Ta2Nb3Pt (Cmmm) by HSE06 -> theoretical VBM–CBM gap 0.00 eV
rhombohedral PbGe3Te4 (R3m), at 1 GPa by PBEsol0 -> theoretical VBM–CBM gap 1.67 eV